DFT results

Crystal & Space group & System & Theory & Remark & ΔE_f [eV] \\
\hline
Mn3Ga2Al & Cmmm & neutral Mn vacancy (next to 2 Al, 6 Ga and 4 Mn), 36-atom supercell, referenced to the pure elements & MACE-MPA-0 (machine-learned potential) & doubtful: it relaxed to a cell whose proportions differ from the given one's by over 8% & 0.72 \\
VWIr2 & P4/mmm & neutral Ir vacancy, 32-atom supercell, referenced to the pure elements & r2SCAN meta-GGA & - & 3.62 \\
In2Ga3AlN6 & R3 & neutral Ga-on-In antisite (site 1 of 2), 24-atom supercell, referenced to the pure elements & MS2 & doubtful: it includes the strain energy of another functional's geometry & -1.42 \\
BaSrAl4 & F-43m & neutral Al vacancy, 24-atom cell, from the pure elements & vdW-DF2 & - & 0.70 \\
SnPtSe4 & P-3m1 & neutral Pt vacancy, 48-atom supercell, referenced to the pure elements & SevenNet-0+D3(BJ) (machine-learned potential) & - & 2.16 \\
ZrNi4Ga & F-43m & neutral Ga-on-Zr antisite, 24-atom cell, from the pure elements & PET-MAD-S 1.6 (machine-learned potential) & - & 2.09 \\
Cd5ZnSe6 & P3m1 & neutral interstitial Se, 36-atom supercell, referenced to the pure elements & OFR2 & doubtful: it includes the strain energy of another functional's geometry & 0.74 \\
Co13Pd & Cm & neutral Co vacancy (site 3 of 13), supercell size: 42 atoms, chemical potential limit: Pd-rich & r2SCAN meta-GGA & - & 1.85 \\
Y2Pt8P & Cm & neutral Pt vacancy (site 4 of 5), 33-atom supercell, referenced to the pure elements & DFT (PBEsol) & - & 1.97 \\
Sr3Pd3Si & P-1 & neutral Pd vacancy (next to 3 Si), 28-atom supercell, referenced to the pure elements & r2SCAN meta-GGA & - & 2.05 \\
ordered Sn0.25Ge0.75 & R3m & neutral interstitial Sn, supercell size: 32 atoms, chemical potential limit: Ge-rich & DFT (PBEsol) & - & 1.70 \\
Cs2BiF6 & P-3m1 & neutral Cs vacancy, 27-atom supercell, referenced to the pure elements & SevenNet-l3i5 (machine-learned potential) & - & 4.93 \\